Calculated properties

monoclinic MoSn3As6 in P2_1 by r²SCAN+rVV10 → ρ_calc 6.88 g/cm^3, E_hull (compound itself excluded from the hull) 68 meV/atom, cohesive energy Ec 3.56 eV per atom, Fermi-level density of states 0.29 per eV per atom
orthorhombic Co8NiGe in Cmmm, u: 7.9, double counting: fixed, bands: r2scan, kelvin: 600 by r²SCAN+DMFT at 600 K with U = 7.9 eV and a fixed double counting → magnetic-ion character at the poorer band edge in DMFT, set to 0 if gapless or if a wide band determines the gap 0.00 %
tetragonal Co4NiGa5 in P4/m, (2 1 0) face by DFT (r2SCAN) → γ_surf 1.63 J/m²
triclinic La2AlWN5 in P-1 by DFT (r2SCAN) → ρ_calc 6.65 g/cm^3, E_hull (compound itself excluded from the hull) 63 meV/atom, cohesive energy Ec 6.21 eV per atom
monoclinic BiInO3 (bismuth indate) in P2_1 by r²SCAN+rVV10 → E_form -1.61 eV per atom
monoclinic ordered Sc0.5In0.5N in P2/m by DFT (r2SCAN) → cell volume per atom 13.0 Å³/atom
tetragonal TaNb3Be4B4 in P4_2cm, (2 0 1) face by DFT (r2SCAN) → γ_surf 3.56 J/m²
trigonal ZnMnCrTe3 in P3m1 by r²SCAN+rVV10 → ρ_calc 6.02 g/cm^3, E_hull (compound itself excluded from the hull) 49 meV/atom, cohesive energy Ec 3.19 eV per atom, Fermi-level density of states 0.19 per eV per atom
cubic Mn23B6 in Fm-3m, (1 0 0) face by DFT (r2SCAN) → γ_surf 2.40 J/m²
Ni4Pd7Zn in P4/mmm by DFT (r2SCAN) → E_form -0.09 eV per atom
Gd3Al5O12 garnet by DFT (r2SCAN) → B0 185 GPa
Sr2N3H in I41md by DFT (r2SCAN) → E_form -0.72 eV per atom
ZrV2H in C2 by DFT (r2SCAN) → rigidity modulus 36 GPa, Young's modulus (Y) 99 GPa
Mn2AlGe2 in P4/mmm by DFT (r2SCAN) → E_form -0.11 eV per atom
monoclinic Zn2In2Se5 in P2_1 by r²SCAN+rVV10 → ρ_calc 5.38 g/cm^3, E_hull (compound itself excluded from the hull) 13 meV/atom, cohesive energy Ec 3.21 eV per atom
triclinic Sr2CuNiCoFeN4 in P-1 by DFT (r2SCAN) → cell volume per atom 15.6 Å³/atom